{"compound": "Ni3ZnNb2O9", "space_group": "P3c1", "method": "PBE+U", "average volume per atom [Å3/atom]": 11.1}
{"compound": "Re2MoO9", "space_group": "P-3m1", "method": "MACE-MPA-0 (machine-learned potential)", "average volume per atom [Å3/atom]": 13.9}
{"compound": "Si2CO6", "space_group": "C2", "method": "SevenNet-l3i5 (machine-learned potential)", "average volume per atom [Å3/atom]": 10.8}
{"compound": "MgZn3S2Se2", "space_group": "P3m1", "system": "-2.25% strain applied along the [0001] axis", "method": "r²SCAN", "average volume per atom [Å3/atom]": 21.7}
{"compound": "Mn3Ni9Ga4", "space_group": "P4/mmm", "method": "GGA-PBE", "average volume per atom [Å3/atom]": 12.0}
{"compound": "Pt3Hg", "space_group": "Pm-3m", "system": "(111) in-plane biaxial strain of +0.8%", "method": "r²SCAN", "average volume per atom [Å3/atom]": 16.6}
{"compound": "BiAl3O6", "space_group": "R3", "method": "GGA-PBE", "average volume per atom [Å3/atom]": 10.3}
{"compound": "Co3NiSi4", "space_group": "R3", "system": "(0001) in-plane biaxial strain of -3%", "method": "GFN1-xTB (tight binding)", "average volume per atom [Å3/atom]": 11.5}
{"compound": "TiWO5", "space_group": "I4mm", "method": "PET-OMAD-S (machine-learned potential)", "average volume per atom [Å3/atom]": 17.4}
{"compound": "Ti3Zn", "space_group": "Pmm2", "system": "(001) in-plane biaxial strain of -1.5%", "method": "GGA-PBE", "average volume per atom [Å3/atom]": 16.2}
{"compound": "SiGe2P4", "space_group": "P21/m", "method": "PET-OMAD-S (machine-learned potential)", "average volume per atom [Å3/atom]": 22.2}
{"compound": "FePt3Si4", "space_group": "R3", "method": "GGA-PBEsol", "average volume per atom [Å3/atom]": 13.4}